| compound | symmetry | case | method | remark | highest stable charge [e] | lowest stable charge [e] |
|---|---|---|---|---|---|---|
| Ga7AlAs8 | F-43m | Mg on Ga's site, an ordered alloy, on the 24g site with 4 As neighbours at a mean 2.46 Å | DD-RSH-CAM | this method missed its lab check | 0.00 | -1 |